Simulation summary

Formula, Symmetry, observed, Theory, Result
LiGaWTeO8, No. 3, -, r²SCAN, theoretical density 6.74 g/cm³; decomposition energy (negative if stable) 8 meV per atom; cohesive energy per atom 5.00 eV/atom
Rh2MoO6, No. 136, -, r²SCAN+U, theoretical density 6.85 g/cm³; decomposition energy (negative if stable) -36 meV per atom; density of states at the Fermi level 0.18 per eV per atom
ZnSeO3, No. 62, ZnSeO3 (orthorhombic): density 4.75 g/cm³ (calculated from X-ray cell), r²SCAN, theoretical density 5.57 g/cm³; decomposition energy (negative if stable) 44 meV per atom; cohesive energy per atom 3.65 eV/atom
LaNbNi2Si2, P-6m2, -, r²SCAN, theoretical density 6.63 g/cm³; decomposition energy (negative if stable) 30 meV per atom; cohesive energy per atom 5.56 eV/atom; density of states at the Fermi level 0.42 per eV per atom
RbHf3N4, No. 186, -, r²SCAN, theoretical density 10.21 g/cm³; cohesive energy per atom 6.42 eV/atom; density of states at the Fermi level 0.19 per eV per atom
Cr5S9, No. 166, -, r²SCAN, theoretical density 3.68 g/cm³; decomposition energy (negative if stable) 83 meV per atom; cohesive energy per atom 3.99 eV/atom; density of states at the Fermi level 0.41 per eV per atom
NaHf5S8, No. 10, -, r²SCAN, theoretical density 6.69 g/cm³; decomposition energy (negative if stable) 63 meV per atom; cohesive energy per atom 5.73 eV/atom; density of states at the Fermi level 0.48 per eV per atom
W7TcSi2, No. 51, -, r²SCAN, theoretical density 15.96 g/cm³; cohesive energy per atom 7.27 eV/atom; density of states at the Fermi level 0.423 per eV per atom